Calculated properties

Task: estimate the HSE06 ΔSCF on r2SCAN+rVV10 geometries result for a C atom (in C4H11OSi; bonded to 3 H and Si; one of 2 alike) of the adsorbed product of the step O-H* + SiMe3(OEt) → O-SiMe2(OEt)* + CH4 on SiO2 (amorphous, 4.1 surface OH per nm²) (coverage 0.69 per nm²) (remark: not checked against measurements; one small patch, and a learned potential made the glass; the surface is metastable, as it has a lower form; the product may have lower forms).
Answer: core-level C 1s binding-energy shift (relative to C bonded to 3 H and Si in gaseous SiMe3(OEt)) 0.08 eV

Task: estimate the PBEsol ΔSCF on r2SCAN+rVV10 geometries result for a C atom (bonded to O and 3 C) of intact adsorbed tBuOH on surface-hydroxylated m-HfO2(-111) (2.3 OH_t and 2.3 OH_br per nm²) (coverage 0.76 per nm²) (remark: not checked against measurements).
Answer: core-level C 1s binding-energy shift (relative to C bonded to O and 3 C in gaseous tBuOH) -0.37 eV